Computed values

compound & symmetry & case & theory & ionization potential [eV] \\
\hline
Cu$_{2}$MgSnTe$_{4}$(101) slab & I-42m & terminated by a half-occupied layer of Mg, with Te beneath, from the bulk band edges & HSE06 & 5.64 \\
BiRu$_{2}$O$_{6}$(0001) slab & P-31m & terminated by 3 O, with 2 Ru beneath, from the bulk band edges & r²SCAN & 7.92 \\
Ag1 La3 S7 Sn1(10-10) slab & P6_3 & top layer S, then S and La, from the bulk band edges & HSE06 & 6.33 \\
ordered FeSe$_{1.5}$S$_{0.5}$(110) slab & Pm & SeS-terminated, with 2 Fe beneath, from the bulk band edges & HSE06 & 5.43 \\
CdI2-type GeI$_{2}$(10-10) slab & P-3m1 & I-terminated, with Ge beneath, from the bulk band edges & HSE06 & 6.19 \\
SrCaCu2As2 & P-3m1 & (10-11) surface, ending in half a plane of Ca over Cu, from the bulk band edges & HSE06 & 2.41 \\
Ba$_{4}$RhO$_{6}$(02-21) slab & R-3c & terminated by a half-occupied layer of Ba$_{2}$Rh, with O beneath, from the bulk band edges & r²SCAN & 2.59 \\
ordered Mg$_{0.125}$Zn$_{0.875}$O(10-10) slab & P3m1 & Zn$_{2}$O$_{2}$-terminated, with MgZnO$_{2}$ beneath, from the bulk band edges & r²SCAN & 6.32 \\